r2SCAN ΔSCF predicts that an O atom (neighbours Ga at 1.82 Å (which has 4 O), Zn at 1.92 Å (4 O), Zn at 1.98 Å (3 O); 2.96 Å from the defect) at interstitial H (charge -1; as H on metal; nearest metals Zn at 1.6 Å, Zn at 1.7 Å, Ga at 2.7 Å, Zn at 3.1 Å and In at 3.1 Å) in amorphous InGaZnO4 of low density (5.24 g/cm³) (remark: not checked against measurements; a learned potential made the glass; usually not the lowest form at this charge; without the cell's charged background, about 0.2 eV higher per unit of positive charge) has an oxygen 1s core-level binding energy minus its mean value in the film without defects of -0.27 eV.